DFT results

## BaCa2SeO6 (R-3), +2% biaxial strain in the (0001) plane, other dimensions held
PBE0 results
lowest optical-branch frequency at the BZ center (negative for an imaginary mode): 88.18 cm⁻¹

## calcium hafnium oxide (CaHfO3) (R-3)
DFT-r2SCAN results
lowest optical-branch frequency at the BZ center (negative for an imaginary mode): 124.1 cm⁻¹
Tr(κ_L)/3 at 300 K: 9.965 W m⁻¹ K⁻¹
lattice thermal conductivity perpendicular to the c axis at 300 K: 11.03 W m⁻¹ K⁻¹
κ_L,c(300 K): 7.841 W m⁻¹ K⁻¹
isotropic average of the lattice thermal conductivity tensor at 300 K in the absence of isotopic disorder: 10.02 W m⁻¹ K⁻¹

## HfScAg8 (P4/m)
DFT-PBEsol results
lowest optical-branch frequency at the BZ center (negative for an imaginary mode): 86.37 cm⁻¹

## Ag2HgGeTe4 (I-4), biaxially strained by -0.75% in the (001) plane
MACE-MPA-0 (machine-learned potential) results
lowest optical-branch frequency at the BZ center (negative for an imaginary mode): 27.35 cm⁻¹

## KAlSe2 (I-42d)
DFT-PBEsol results
lowest optical-branch frequency at the BZ center (negative for an imaginary mode): 48.77 cm⁻¹
average ε_∞: 4.771
n_avg (long-wavelength limit, mean over directions): 2.184
birefringence Δn (n_e − n_o): -0.072

## Ti3Co2Ir3 (P-62m)
DFT-HSE06 results
lowest optical-branch frequency at the BZ center (negative for an imaginary mode): 84.11 cm⁻¹

## Rb2Na2MgZn3As4 (Fmm2)
DFT-r2SCAN results
lowest optical-branch frequency at the BZ center (negative for an imaginary mode): 69.31 cm⁻¹

## RbNaZn2As2 (P-3m1)
PET-OMat-S (machine-learned potential) results
lowest optical-branch frequency at the BZ center (negative for an imaginary mode): 44.56 cm⁻¹
Tr(κ_L)/3 at 300 K: 1.792 W m⁻¹ K⁻¹
lattice thermal conductivity perpendicular to the c axis at 300 K: 2.430 W m⁻¹ K⁻¹
κ_L,c(300 K): 0.517 W m⁻¹ K⁻¹
isotropic average of the lattice thermal conductivity tensor at 300 K in the absence of isotopic disorder: 1.808 W m⁻¹ K⁻¹

## Cd5S3Se2 (I-4m2), +1% [001] uniaxial strain
DFT-r2SCAN results
lowest optical-branch frequency at the BZ center (negative for an imaginary mode): 35.94 cm⁻¹

## 4H-germanium (P6_3/mmc), initial symmetry P63/mmc
DFT-r2SCAN results
lowest optical-branch frequency at the BZ center (negative for an imaginary mode): 51.88 cm⁻¹
Tr(κ_L)/3 at 300 K: 44.75 W m⁻¹ K⁻¹
lattice thermal conductivity perpendicular to the c axis at 300 K: 47.14 W m⁻¹ K⁻¹
κ_L,c(300 K): 39.98 W m⁻¹ K⁻¹
isotropic average of the lattice thermal conductivity tensor at 300 K in the absence of isotopic disorder: 50.69 W m⁻¹ K⁻¹
measured: Ge (Fd-3m): thermal conductivity 59 W/(m K) (300 K), thermal conductivity 59.9 W/(m K) (near room temperature)

## Hg5Se4Te (R3m), +2.4% uniaxial strain along [0001], other dimensions held
DFT-r2SCAN results
lowest optical-branch frequency at the BZ center (negative for an imaginary mode): 16.42 cm⁻¹

## In3Ga2P2Bi3 (C2)
DFT-r2SCAN results
lowest optical-branch frequency at the BZ center (negative for an imaginary mode): 44.35 cm⁻¹